CaB₆ (Pm3̄m, cubic), +2.4% biaxial strain in the (110) plane
functional: PET-OMat-S+D3(BJ) (machine-learned potential)
energy relative to the unstrained cell: 9.557 meV/atom
mean in-plane stress, positive in tension: 6.171 GPa

NbSnS4, sheet
functional: PBEsol
work function: 5.67 eV

SnZnO₃ (C2/m, monoclinic)
functional: HSE06@PBE
calculated band gap: 3.22 eV
expt.: SnZnO3 (phase not stated): band gap = 3.5 eV (1e+20 carriers per cm³)

δ-WN (P-6m2), +1% biaxial strain in the (0001) plane
functional: LDA
remark: doubtful: the k-mesh, or the interpolation on it, may be too coarse
density of states within about 0.2 eV of the Fermi level: 0.494 states/eV per atom

InAu₂As (Pmn2₁, orthorhombic), on the lattice of Pt2InAs
functional: LDA
mean distance to the nearest neighbour: 2.629 Å
mean distance from the Au site to its 9 nearest neighbours: 2.758 Å

ordered Mg₀.₅Hg₀.₅Cl₂ (P4̄m2, tetragonal), at 2 GPa
functional: r2SCAN+D4
volume: 23.1 Å³/atom

antifluorite Li₂Te, at 0.5 GPa
functional: r²SCAN
lattice constant a: 6.465 Å
density: 3.478 g/cm³
mean distance to the nearest neighbour: 2.799 Å
shortest distance from Li to its first shell of neighbours: 2.799 Å
longest distance from Li to its first shell of neighbours: 2.799 Å
change in volume: -1.578 %
expt.: Li2Te (anti-fluorite, Fm-3m) at ambient pressure: a = 6.52 Å (298 K); Li2Te (fluorite, Fm-3m) at ambient pressure: density = 3.39 g/cm³ (X-ray)

rutile-type SiO₂
functional: LDA
density: 4.308 g/cm³
mean distance to the nearest neighbour: 1.760 Å
lattice constant a: 4.163 Å
lattice constant c: 2.673 Å
mean distance from the Si site to its 6 nearest neighbours: 1.773 Å
expt.: density = 4.287 g/cm³ (stishovite, calculated from cell), a = 4.18, c = 2.67 Å (stishovite, 298 K)

Hf₂AlKO₆ (P4/mmm, tetragonal)
functional: PBEsol
volume: 13.0 Å³/atom

SnSi3 (Pmma)
functional: PBEsol
density of states within about 0.2 eV of the Fermi level: 0.154 states/eV per atom

FeBi₂ScO₆ (R3, rhombohedral), +0.75% biaxial strain in the (0001) plane
functional: LAK
remark: not the ground state
magnetic moment: 0.50 μB/atom

ordered In₀.₇₅Al₀.₂₅N (Pm, monoclinic)
functional: r²SCAN
shortest distance from N to its first shell of neighbours: 1.885 Å
longest distance from N to its first shell of neighbours: 2.226 Å

WTiCN (P3m1, trigonal), -1% uniaxial strain along [0001]
functional: PBE
calculated band gap: 0.00 eV

C₃Si (P6₃mc, hexagonal)
functional: PET-OMat-S (machine-learned potential)
formation energy: 0.44 eV/atom

ScYO₃ (Pm3̄m, cubic)
functional: HSE06
calculated smallest direct gap: 3.874 eV

Al₄Co₁₅ (P4/mmm, tetragonal)
functional: PBEsol
volume: 11.2 Å³/atom